First-principles data

We ran DD-PBE0 on HSE06 geometries on the V_Ga-V_As complex in zinc-blende gallium monoarsenide in F-43m (charge +1, spin 1/2, about Cs symmetry, nucleus: As with 4 Ga at 2.45 to 2.47 Å, 4.06 Å from the atom with the most spin) (remark: sensitive to the k-mesh; rough, as it's sensitive to the k-mesh) and found that its ⁷⁵As nuclear quadrupole coupling constant is 9.18 MHz.